Computed values

HfZrNbS6 [Cm], substitutional P impurity at the S site (next to 1 Nb and 2 Zr), with 5.56% phosphorus by LDA → electronic density of states near the Fermi level (within about 0.4 eV) 0.272 states/eV per atom
ZrHfN2 [P4/mmm], neutral Hf vacancy, 32-atom supercell by LDA → electronic density of states near the Fermi level (within about 0.4 eV) 0.295 states/eV per atom
Cu2IrOsO6 [R-3] by WC → electronic density of states near the Fermi level (within about 0.4 eV) 0.680 states/eV per atom
TaWS4 [P-6m2], substitutional Sb impurity at the W site, 1 in every 4 substituted by PBE+D3(BJ) → electronic density of states near the Fermi level (within about 0.4 eV) 0.438 states/eV per atom